Calculated properties

At the r²SCAN level, FeIr in P4/nmm shows a largest site-resolved magnetic moment of 3.00 Bohr magnetons, a spontaneous magnetization of 0.00 T, a magnitude of the spin polarization at the Fermi level of 0.00 % and a ferromagnetic stabilization energy relative to the lowest competing magnetic order of -26 meV per magnetic atom. According to GGA-PBEsol, gamma′-Ni4N has a largest site-resolved magnetic moment of 0.64 Bohr magnetons, a spontaneous magnetization of 0.32 T, a magnitude of the spin polarization at the Fermi level of 40 % and a ferromagnetic stabilization energy relative to the lowest competing magnetic order of 33 meV per magnetic atom. At the r²SCAN level, NiMnTi2N4 in P21/m shows a largest site-resolved magnetic moment of 3.23 Bohr magnetons, a spontaneous magnetization of 0.00 T, a magnitude of the spin polarization at the Fermi level of 0.00 % and a ferromagnetic stabilization energy relative to the lowest competing magnetic order of -69 meV per magnetic atom. According to r2SCAN+rVV10, K2NiC25N(PF6)F4 in P1 (remark: the magnetic order is undecided) has a largest site-resolved magnetic moment of 1.63 Bohr magnetons, a spontaneous magnetization of 0.05 T and a ferromagnetic stabilization energy relative to the lowest competing magnetic order of 0.0 meV per magnetic atom. At the r2SCAN+U level, NiVO2 in R-3m shows a largest site-resolved magnetic moment of 2.24 Bohr magnetons, a spontaneous magnetization of 0.00 T and a ferromagnetic stabilization energy relative to the lowest competing magnetic order of -95 meV per magnetic atom. According to r2SCAN+rVV10, Ag2InSbO6 in Pnnn (remark: the magnetic order is undecided) has a largest site-resolved magnetic moment of 0.47 Bohr magnetons, a spontaneous magnetization of 0.10 T and a ferromagnetic stabilization energy relative to the lowest competing magnetic order of 0.0 meV per magnetic atom. According to r²SCAN, Zr8CoPd8Pb7Bi in R3m (remark: the magnetic order is undecided) has a largest site-resolved magnetic moment of 1.83 Bohr magnetons, a spontaneous magnetization of 0.04 T, a magnitude of the spin polarization at the Fermi level of 7 % and a ferromagnetic stabilization energy relative to the lowest competing magnetic order of -1 meV per magnetic atom. According to r²SCAN, BaPbAc2Ni2Ru2O12 in R-3 (remark: the magnetic order is undecided) has a largest site-resolved magnetic moment of 1.67 Bohr magnetons, a spontaneous magnetization of 0.09 T and a ferromagnetic stabilization energy relative to the lowest competing magnetic order of -1.5 meV per magnetic atom.